DFT results

With r²SCAN, we obtain for Na<sub>2</sub>AgPS<sub>4</sub> in I-42m, tetragonal an average volume per atom of 20.7 Å³/atom.
With r2SCAN+rVV10, we obtain for Ag<sub>2</sub>CuVO<sub>4</sub> in P1, triclinic a magnetic moment of 0.00 μ_B/atom.